paramelaconite (Cu4O3) by r2SCAN+rVV10 -> density 6.13 g/cm³, energy above competing phases 15 meV/atom, cohesive energy 4.24 eV/atom [lab value: density = 6.04 g/cm³ (paramelaconite, tetragonal)]
Zr4Ni3Rh [Amm2, No. 38] by r2SCAN -> density 7.88 g/cm³, energy above competing phases 9 meV/atom, cohesive energy 5.82 eV/atom, states at Fermi level 0.69 per eV per atom
chalcopyrite lithium aluminum telluride by diffusion Monte Carlo on cohesion (with LDA's fixed nodes) -> cohesive energy by diffusion Monte Carlo 3.41 eV per atom
TiVC2 [P63/mmc, No. 194], no spin by r2SCAN -> calculated band gap 0.00 eV
LaAuSeS [Pbcm, No. 57] by r2SCAN+rVV10 -> net moment 0.00 μB per atom
Li2CrF4 [Immm, No. 71] by r2SCAN+U -> energy of formation -2.94 eV per atom
hexagonal elpasolite Cs2NaFeF6 by PBE -> largest atomic moment 3.94 μB, magnetisation 0.00 T, lead of parallel spins over the best other order -1 meV per magnetic atom
CsRuBr6 [R-3m, No. 166] by r2SCAN+rVV10 -> volume 32.2 Å³ per atom
CaFe5As3 [P21/m, No. 11] by r2SCAN -> density 6.63 g/cm³, cohesive energy 4.10 eV/atom, states at Fermi level 0.40 per eV per atom
HfIr2Cu [Fm-3m, No. 225] by r2SCAN -> volume 15.2 Å³ per atom
Ruddlesden-Popper Sr3Mn2O7 by r2SCAN -> shear modulus 95.3 GPa, Young's modulus 237 GPa
LaPCl [P21/c] by r2SCAN+rVV10 -> energy above competing phases 81 meV/atom